Simulation summary

SrMoSiO₆ [Pc] / r²SCAN / mass density 4.03 g/cc / energy relative to the most stable decomposition products 130 meV atom⁻¹ / energy of cohesion 5.96 eV atom⁻¹
MnV₂F₆ [P4₂/mnm] / r2SCAN+U / mean atomic volume 12.7 Å³ per atom
GeRu2O5 [Pmn21] / r²SCAN / ΔEf -1.29 eV atom⁻¹
Al₃B₂ [P2/m] / r²SCAN / mean atomic volume 12.0 Å³ per atom
ZrPt3 [R-3m] / r²SCAN / magnetic moment 0.00 Bohr magnetons per atom
Zn₂Al₂O₅ [C2/m] / r²SCAN / mass density 5.16 g/cc / energy relative to the most stable decomposition products 104 meV atom⁻¹ / energy of cohesion 5.22 eV atom⁻¹
ZrFe₄Si₂ [Pnnm], (121)-oriented surface / r²SCAN / work function 4.28 eV
Nb₃V₂Mn₇ [P4/mmm] / r²SCAN / calculated E_gap 0.00 eV
Zr8NbPb3C6 [P63/mcm], (0001) surface / r²SCAN / γ_surf 1.57 J/m^2
TiCr2Ga [Fm-3m] / GGA-PBEsol / mass density 6.86 g/cc / energy relative to the most stable decomposition products 260 meV atom⁻¹ / density of states at the Fermi energy 1.82 per eV per atom
Os₂HfSi [Fm3̄m] / r²SCAN / ΔEf -0.52 eV atom⁻¹
MgPNS₂ [Cmc2₁] / r2SCAN+rVV10 / mass density 2.22 g/cc / energy relative to the most stable decomposition products 233 meV atom⁻¹ / energy of cohesion 4.01 eV atom⁻¹
CoPd2Se2 [Ibam] / GGA-PBEsol / mass density 9.32 g/cc / energy relative to the most stable decomposition products -41 meV atom⁻¹ / density of states at the Fermi energy 0.60 per eV per atom
Bi₂IrVTe₆ [P3] / r2SCAN+rVV10 (remark: the magnetic order is undecided) / magnetic moment 0.06 Bohr magnetons per atom
InVTe₃ [C2/m] / r2SCAN+rVV10 / maximum local moment m_max 2.28 μB / magnetic polarization J 0.00 T / absolute DOS spin polarization at EF 0.00 % / energy gain of the FM state over the most stable alternative spin configuration -10 meV per magnetic atom
RuNbO₅ [P1̄] / r2SCAN+rVV10 / magnetic moment 0.00 Bohr magnetons per atom
BeReN₃ [C2/m] / r²SCAN / bulk modulus B 74 GPa
Th₂GeTe [R3̄m] / r2SCAN+rVV10 / ΔEf -1.18 eV atom⁻¹
CsRb₂NaRu₂O₈ [P3̄m1] / r²SCAN / mass density 4.19 g/cc / energy relative to the most stable decomposition products -2 meV atom⁻¹ / energy of cohesion 4.23 eV atom⁻¹
Cr₂Te₂S [Pbcn] / r2SCAN+rVV10 / bulk modulus B 79 GPa
Ca₃Zn₂S₅ [Pmn2₁] / r²SCAN / mass density 3.13 g/cc / energy relative to the most stable decomposition products 35 meV atom⁻¹ / energy of cohesion 4.22 eV atom⁻¹
Zr₃BN₅ [P2/m] / r²SCAN / ΔEf -1.57 eV atom⁻¹
LiNbFe₂P₂ [P4/nmm] / r²SCAN / bulk modulus B 117 GPa
KLi₃Ti₂F₁₂ [P312] / r²SCAN / mean atomic volume 32.1 Å³ per atom